Computed values

| Compound | Symmetry | Functional | Result |
|---|---|---|---|
| NbIr | Pmma | r²SCAN | formation energy per atom -0.6 eV per atom |
| BaBi$_2$Al$_2$O$_7$ | R32 | r²SCAN shifted to the HSE06 gap | direct absorption onset at α = 1 μm⁻¹ 4.70 eV; calculated absorption threshold measured from the band-gap energy 0.14 eV; direct absorption onset at α = 10 μm⁻¹ 5.09 eV; direct absorption coefficient at 589 nm 0.00 per μm; ideal solar conversion efficiency of a 0.5 micron thick PV cell without phonon-assisted absorption 0.0 % |
| KBiCdCl$_6$ | P$\bar{3}$1c | r²SCAN+rVV10 | cell volume per atom 30 Å³/atom |
| RhPdBi2 | P-3m1 | r²SCAN | unscreened Drude ħω_p 6.31 eV; minimum unscreened plasma energy over polarizations 5.41 eV; lowest bulk plasmon energy 14.10 eV; plasmonic figure of merit −ε′/ε″ at 633 nm 0.62; total solar absorptance of an opaque surface 31 %; T$_{vis}$ of a 10 nm film 27 % |